First-principles data

Crystal, Space group, Case, Functional, Result
spinel Y2CdS4, Fd-3m, +0.5% biaxial strain in the (001) plane, PET-OMAD-S (machine-learned potential), mean atomic volume 24.7 Å³ per atom
monoclinic ordered NiSi0.25Ge0.75, Pm, -, DFT-PBE, a-axis lattice constant 5.355 Å; b-axis lattice constant 3.439 Å; c-axis lattice parameter 5.796 Å; crystal density 7.478 g/cc; nearest-neighbor distance averaged over all atoms 2.337 Å; conventional unit cell angle β 90.01 deg